| compound | space group | system | experiment | functional | remark | result |
|---|---|---|---|---|---|---|
| InGa2Al2Sb5 | Cm | (010) surface, 6.6 Å film | - | PET-OMAD-S (machine-learned potential) | - | surface energy 0.53 J m⁻² |
| rhombohedral La3Mn2Sb3O14 | R-3m | germanium substitutional on antimony (Ge_Sb), 1 out of 6 | - | TM | - | total spin magnetic moment of the cell 19 Bohr magnetons; largest atomic spin magnetic moment 4.460 Bohr magnetons |
| trigonal GeSi2 | P-3m1 | - | - | r2SCAN | - | lattice parameter along the a axis 3.883 Å; c-axis lattice parameter 19.27 Å |
| orthorhombic zirconium cobalt nickel antimonide Zr2CoNiSb2 | Fdd2 | iron substitutional on cobalt (Fe_Co), 1 out of 4 | - | PBEsol | - | substitution energy E_sub -0.07 eV |
| orthorhombic ZrGe2Si3N8 | Imm2 | - | - | HSE06 | - | computed largest eigenvalue gap in the neighborhood of the Fermi level 3.179 eV; computed gap between the highest occupied and lowest unoccupied levels 3.179 eV |
| monoclinic cesium silver sulfide CsAgS3 | C2/c | bromine substitutional on sulfur (Br_S) (6-fold site), 1 out of 24 | - | r2SCAN | - | doped-site bond distance d_avg, averaged over the 2 nearest neighbours 2.515 Å; change in average atomic volume 2.899 % |
| tetragonal lanthanum iridium nickel germanide La2Ir4NiGe3 | P-4m2 | platinum substitutional on iridium (Pt_Ir) (site 2 of 3), 1 out of 12 | - | r2SCAN | - | DOS near EF (about ±0.4 eV) 0.623 states/eV per atom |
| rhombohedral dibarium nitride (Ba2N) | R-3m | (10-11) surface plane, 13.4-Å-thick slab | - | SOGGA | - | surface energy 0.31 J m⁻² |
| hexagonal intermetallic CrRu2 | P6_3/mmc | - | - | PET-OMat-S (machine-learned potential) | - | C44 104.3 GPa; Hill-averaged Poisson ratio 0.296; polycrystalline longitudinal sound velocity 6.443 km/s; transverse sound velocity vt of the polycrystalline aggregate 3.468 km/s; elastic-constant Debye temperature TD 487.3 K |
| orthorhombic Tl3InCu2Cl4Br4 | Amm2 | - | - | OFR2 | doubtful: it includes the strain energy of another functional's geometry | E_mix (ref. Tl2CuCl2Br2 and In2CuCl2Br2, both I4/mmm) -1.914 meV atom⁻¹ |
| stannite Cu2HgGeS4 | I-42m | Bi substituting for Ge, 1 in 4 | undoped Cu2HgGeS4 (high-temperature orthorhombic, Pmn21): band gap = 1.6 eV | HSE06 | - | computed largest eigenvalue gap in the neighborhood of the Fermi level 0.786 eV; computed gap between the highest occupied and lowest unoccupied levels 0.000 eV |
| trigonal intermetallic IrSn | P-3m1 | magnesium substitutional on tin (Mg_Sn), 1 out of 18 | - | MACE-MPA-0 (machine-learned potential) | - | substitution energy E_sub 0.52 eV |